Calculated properties

| formula | symmetry | system | functional | remark | result |
|---|---|---|---|---|---|
| clean Co(0001) | - | O atom (bonded to 3 Co of the surface) of the adsorbed product of the step MoO2Cl2 → MoOCl2* + O*, at a coverage of 1.19/nm² | r²SCAN ΔSCF on r²SCAN+rVV10 geometries | not checked against measurements; the product may have lower forms | O 1s core-level shift (CLS) from O bound to Mo in gas-phase MoO2Cl2 after conversion to the vacuum scale by adding the adsorbate-free surface's work function -4.19 eV; initial-state contribution to the O 1s core-level shift relative to O bonded to Mo in gas-phase MoO2Cl2, with the work function of the adsorbate-free surface added -0.94 eV; final-state term of ΔBE(O 1s) vs. O bonded to Mo in gas-phase MoO2Cl2, after adding the work function Φ of the adsorbate-free surface -3.25 eV |
| anatase TiO2(101), initially without adsorbates, modified by swapping 3.4 O per square nanometre for 2 Br apiece | - | surface unit cell of 1.16 nm² | HSE06//r²SCAN+rVV10 | - | surface-modification-induced change in vacuum level relative to the electrostatic potential at the slab center 1.19 eV |
| H_i near the interfaces of the HfO2/SiO2/Si(110) stack | - | 0.1 Å into the amorphous SiO2 from interface 3, the second interface of SiO2 with HfO2, bonded to 1 O at charge +1, bonded to 2 Hf at charge -1 | TASK | one site in one model; shallow levels aren't counted | charge state of lowest formation energy with E_F at the silicon valence band edge 1 e; q(E_F = E_C), Si -1 e |
| surface reaction NH3_ads → NH2_ads + H_ads on Ru(10-15) with 8.9 × 10¹⁴ cm⁻² of preadsorbed O | - | 1.35 nm² surface supercell | harmonic transition-state theory on optB88-vdW//rev-vdW-DF2 | the same calculation in rev-vdW-DF2 missed its lab check on clean surfaces' barriers; the barrier may be too high, as the path starts above the reactants' lowest state; the layer rearranges into a higher form than its reference, and a lower one may exist; the search may have missed a lower arrangement of the layer; any barrier to entering the layer is left out | log10 of the reactive uptake coefficient at 300 °C, excluding site blocking by the layer -3.7 |
| amorphous InGaZnO4 of low density (4.75 g/cm³) | - | O atom (neighbours In at 2.11 Å (which has 5 O), In at 2.14 Å (6 O), In at 2.17 Å (5 O), In at 2.23 Å (5 O)), defect-free, quenched sample 3, rearranged to a lower form, 1 eV broadening, energy scale calibrated to ZnO's measured peak | LAK with a full core hole on r²SCAN geometries | not checked against measurements; a learned potential made the glass | O K-edge absorption cross section at the 1st of 2 peaks 0.85 Mb; O K-edge XANES peak height (absolute cross section, 2nd of 2 peaks) 0.83 Mb |
| bare Rh(111) | - | C atom (bonded to 3 H and C) of intact adsorbed EtCOOH, coverage 1.01 per nm² | PBEsol ΔSCF on r²SCAN+rVV10 geometries | its lab check passed, but had no case like this; the hole is probably overscreened in this small cell; a charge-transfer final state, so the main line may lie higher | binding energy of the C 1s photoemission line (zero at the Fermi level, calibrated using one measured line) 285.39 eV |
| otherwise H-covered Si(001)-2×1 | - | band of the antisymmetric Si-H stretch of SiH2 bonded to two Si (one mode per cell) at the reacting site after the step Si2H6(g) → Si2H5* + H* (at the two atoms of one dimer (bare Si and bare Si)), 2.4 nm² cell | r²SCAN+rVV10 | the product may have lower forms | average bond length for the stretching mode 1.489 Å; bond-parallel Cartesian force constant k_∥ between the two bonded atoms 16.3 eV/Å² |
| bare Ru(0001) versus amorphous SiO2 with 4.1 OH per nm² | - | initial uptake of tricarbonyl(trimethylenemethane)ruthenium after the inhibitor aniline (100 Pa; a full layer wherever it stays), precursor at 10 Pa | transition-state theory on rev-vdW-DF2//r²SCAN+rVV10 (no better than guessing on published processes) | this method missed its lab check on sticking probabilities; first steps on ideal surfaces, not a film's selectivity; one patch of a glass that a learned potential made; the limits are for a further step that takes 1 s or no time; the reference surface relaxed to a lower form; the slab has a lower form; this approach missed its lab check on selectivity; uptake on Ru(0001) may be too high | lower bound on log10 of the ratio of uptake rates, Ru(0001) to SiO2, at 250 °C 7.9; lower bound on log10 of the ratio of uptake rates, Ru(0001) to SiO2, at 350 °C 7.5; upper limit of log10 of the uptake rate on Ru(0001) over that on SiO2 at 250 °C 10.3; upper limit of log10 of the uptake rate on Ru(0001) over that on SiO2 at 350 °C 11.6 |
| five-coordinate site of α-AlF3(01-12) | - | ligand transfer F* + SiCl4 → Cl* + SiFCl3, which hands Cl to a top Al atom (originally bonded to 5 F), surface unit cell of 1.92 nm² | r²SCAN+rVV10 | not checked against measurements | pre-reaction adsorption energy, negative for a bound state -0.69 eV; ΔE from separated reactants to adsorbed products, prior to desorption -0.62 eV |
| gas-phase reaction Ga(iPrCp) → Ga + iPrCp | - | - | a collision-limit estimate on r²SCAN-D4//PBE0-D3(BJ) | not checked against measurements | log10 of the upper-bound first-order rate constant (s⁻¹) in the high-pressure limit at 200 °C -20.0; log10 of the upper-bound first-order rate constant (s⁻¹) in the high-pressure limit at 300 °C -13.5; log10 of the upper-bound first-order rate constant (s⁻¹) in the high-pressure limit at 400 °C -9.0 |
| Al | Fm-3m | Ir on Al's site at the top of the slip by 1/6[11-2] on (111) | DFT-r2SCAN | - | distance between iridium and its closest atom, for Ir on the site nearest the fault plane 2.632 Å; shortest interatomic distance to Ir at a site far from the fault 2.749 Å; relaxation volume Ω_rel in the bulk-like region distant from the fault -7.3 Å3 |
| polar orthorhombic (space group No. 29) ZrO2 co-substituted with La (6.25% of cation sites) and Ti (3.12% of cation sites) plus compensating O-site vacancies (1.56% of O sites) | - | zero stress, one Zr29La2TiO63 SQS supercell, coherent switching, oxygen moving across the cation planes, Pbcm pathway | r²SCAN+rVV10 | not checked against measurements | polarization switching barrier 117.7 meV per formula unit; energy difference between the reversed and initial states at fixed dopant positions 5.6 meV per formula unit; spontaneous polarisation along c, taken as half the switched charge 66.3 μC cm⁻² |
| free-standing rutile (P42/mnm) SnO2(100) slab with 6 cation layers | - | pristine surface | one-shot HSE06 on r²SCAN+rVV10 orbitals and geometries | this method missed its lab check; the k-mesh can miss a band edge | IP (bulk VBM, average of both sides) 9.23 eV |
| amorphous SiO2 with 4.1 OH/nm² | - | reaction O-H* + HfCp2Me2 → O-Hf(C5H5)2Me* + CH4 (HfCp2Me2 = bis(cyclopentadienyl)dimethylhafnium) at a full inhibitor layer of (dimethylamino)trimethylsilane (bound by SiMe3(NMe2) + H* → SiC3H9* + C2H7N; 2.8 per nm²), 1.45 nm² surface unit cell | ωB97M-V//r²SCAN+rVV10 | not checked against measurements; from a constrained structure, not a true saddle; one patch of a glass that a learned potential made; the slab has a lower form; the true top may be higher | transition-state energy relative to the separated reactants 1.57 eV; reaction barrier from the adsorbed state 2.28 eV; ΔE_TS = E_TS(with inhibitor) − E_TS(without inhibitor), best site on each surface 2.23 eV |
| ferroelectric LiNbO3 | R3c | Al in an interstitial position (Al_i), Δμ_i = 0 for all elements, relative to the elemental phases | DFT-HSE06 | a lower state may be missing; the guest may have taken a host atom's site; not checked against measurements | defect formation energy E^f for a mid-gap Fermi level -5.41 eV; favoured charge state with the Fermi energy at the middle of the band gap 3 e; E_f(q = +3, E_F = E_VBM) -13.26 eV; E_f(q = +2, E_F = E_VBM) -8.85 eV; E_f(q = +1, E_F = E_VBM) -3.86 eV |
| gaseous Hf(cyclo[NSiH2NHSiH2])(CH3O)2Cp | - | - | ωB97X-D3(BJ) | - | dipole moment μ 1.42 D |
| dissociative (e,2e) reaction of gas-phase TeH(SiH3) leading to neutral Te(SiH3) and the H⁺ ion | - | - | CCSD(T)//ωB97X-D3(BJ) | not checked against measurements | 0 K thermochemical limit for the reaction 16.32 eV |
| Hf1 O2 | P21/c | baddeleyite lattice, a < b < c, β = 100°, 1D strain perpendicular to the (010) planes, laterally clamped | DFT-r2SCAN | - | in-plane normal stress σ_[100] at σ_max (+ for tension) 9.16 GPa; in-plane normal stress perpendicular to [100] at maximum stress (tension positive) 6.79 GPa; minimum Hf–O distance at maximum stress among atoms that are neighbors in the unstrained crystal 2.08 Å; length of the longest original Hf–O bond at the stress maximum 2.56 Å; smallest oxygen–oxygen separation at maximum stress between atoms that were neighbours at zero strain 2.54 Å; longest O–O bond length at peak stress (bonds as defined in the unstrained crystal) 2.65 Å |
| Sb substitutional at the Mo site of freestanding single-layer 2H-MoSe2 | - | - | DFT-HSE06 | the spin is unsure; such sites, shapes and spins missed their lab check | total magnetic moment (spin only) in charge state +1 2 μ_B |
| electron-induced heterolytic dissociation SiCl2(PH3) → SiCl2⁻ + PH3⁺ in the gas phase | - | - | B2GP-PLYP-D3(BJ)//ωB97X-D3(BJ) | not checked against measurements | 0 K thermochemical limit for the reaction 8.89 eV |
| removal of one neutral fluorine atom from gaseous C2F3Br⁻ to leave CFBrCF⁻ | - | parent molecule: bromotrifluoroethylene | ωB97M-V//ωB97X-D3(BJ) | not checked against measurements | D(0 K) 3.46 eV |
| TaCl5 adsorbed on amorphous Al2O3 with 7.2 OH per nm² | - | coverage 0.90 per nm², intact | r²SCAN+rVV10 | one small patch, and a learned potential made the glass; the surface is metastable, as it has a lower form; a bond of the surface opens | adsorption-induced deformation energy of the surface 4.50 eV; E(adsorbate in adsorbed geometry) − E(relaxed free adsorbate) 1.82 eV; interaction energy between the deformed adsorbate and the deformed surface -8.45 eV; adsorption energy contribution from nonlocal vdW correlation -0.54 eV; ΔZPVE upon adsorption 0.02 eV; largest harmonic wavenumber of the adsorbed species 388 1/cm |
| porous low-k organosilicate glass (SiCOH) with two methyl groups per three Si atoms (simulated as Si27C18O45H54) | - | reaction Si-O + H2O → Si-OH + H-O of one molecule with one Si-O bond, attack at Si bearing 3 O and 1 C, leaving O attached to 2 Si with a bond angle of 160°, at one 1.63 Å bond selected for a low-energy product | rev-vdW-DF2 on r²SCAN+rVV10 geometries | the same calculation in r2SCAN+rVV10 missed its lab check on reaction energies; the glass is a bond-switching model | reaction energy relative to the gas-phase molecule and the pristine glass (negative = exothermic) -0.37 eV |
| rock-salt MgO | - | S on the O site (S_O), M_tot = 0 μ_B at q = +2, M_tot = 1 μ_B at q = +1 | DFT-r2SCAN | the spin is unsure; one charge would lose its carrier to a band; such energies were too low in their lab check | E_em^vert (e⁻ capture, initial q = +2) 2.82 eV; vertical photoionization energy for hole emission from charge state +2 2.87 eV |
| gas-phase dissociation Hf(iPr)(OMe)3 → Hf(iPr)(OMe)2 + OCH3 | - | - | r²SCAN-D4//ωB97X-D3(BJ) | not checked against measurements | energy required to break the bond at T = 0 K 5.17 eV |
| bare Ir(111) | - | surface Ir atom (bonded to 9 Ir, and to C of the adsorbate; 0.1 Å above the adsorbate-free surface's top heavy atom; one of 2 alike) beside the adsorbed product of the step CoCp(CO)2 → Co(C5H5)(CO)* + CO*, coverage 0.98 per nm² | RPBE ΔSCF on r²SCAN+rVV10 geometries | its lab check passed, but had no case like this; the product may have lower forms | binding energy of the Ir 4f7/2 photoemission line (zero at the Fermi level, calibrated using one measured line) 60.43 eV; Ir 4f7/2 core-level shift with respect to the substrate line -0.38 eV |
| the gas-phase dissociation MoCl3(OMe) → MoCl2(OMe) + Cl | - | - | ωB97M-V//ωB97X-D3(BJ) | not checked against measurements | energy required to break the bond at T = 0 K 3.33 eV |
| reaction CN* → C* + N* on Mo/N-terminated β-Mo2N(001) | - | - | rev-vdW-DF2 | not checked against measurements | reaction energy with each species adsorbed separately -0.98 eV |
| the reaction 12/13 Al3Ta(s) + AlH3(N(CH3)3)(g) → 9/13 Al4C3(s) + AlN(s) + 12/13 TaC(s) + 6 H2(g) | - | - | rev-vdW-DF2 | this method missed its lab check, putting depositions too far uphill | electronic energy change of the reaction, ΔE -2.83 eV; thermodynamic driving force as ΔG of reaction at 200 °C, each gas at 1 bar -6.45 eV; thermodynamic driving force as ΔG of reaction at 300 °C, each gas at 1 bar -6.98 eV; thermodynamic driving force as ΔG of reaction at 400 °C, each gas at 1 bar -7.53 eV |
| reaction Si3H8(g) → SiH(SiH3)2(g) + H(g) | - | - | r²SCAN-D4//ωB97X-D3(BJ) | not checked against measurements | energy required to break the bond at T = 0 K 3.48 eV |
| β-Si3N4 | P63/m | Cr on Si's site, in its lowest form at each charge | DFT-r2SCAN | not checked against measurements | relaxation volume of the defect with charge 0 4.8 Å3 |
| P-4m2 phase of Si3Ge in which gallium substitutes for 4.17% of the silicon atoms (1.5×10²¹ dopants per cm³) | - | ordered alloy, periodic array of neutral dopants, site beside 2 Si and 2 Ge, at the undoped r2SCAN lattice, site symmetry mm2, no spin-orbit coupling | LAK on r²SCAN geometries | not checked against measurements; another form is close in energy, and other methods may prefer it | E_VBM − E_F (pristine host, rigid bands, equal hole concentration) 0.422 eV; N(E_F) of the undoped host with rigid bands at the same hole concentration 6e+21 per eV per cm³ |